Computed values

Q: What does r²SCAN give for RhCa2H5 (space group I4mm)?
A: The volume per atom is 11.6 A^3/atom.

Q: What does r²SCAN+D4 give for BiAgSeS (space group Cmc2_1)?
A: The volume per atom is 25.9 A^3/atom.

Q: What does r²SCAN+D4 give for AlOBr (space group Pmmn)?
A: The volume per atom is 16.5 A^3/atom.

Q: What does PBE give for ordered Mg0.6Hg0.4 (space group P4/mbm)?
A: The volume per atom is 22.5 A^3/atom.